Formula & Space group & Method & Result \\
\hline
RaCd$_{2}$Sb$_{2}$ & P$\bar{3}$m1 & r2SCAN+rVV10 & electron density of states mass 0.41 m_e; effective density of conduction states at 300 K 6.6e+18 per cm³; distance to the next conduction band 0.59 eV; hole mass 0.32 m_e; hole density of states mass 0.63 m_e; effective density of valence states at 300 K 1.3e+19 per cm³ \\
ScZrGa$_{4}$ & Imm2 & r²SCAN & volume 18 Å³/atom \\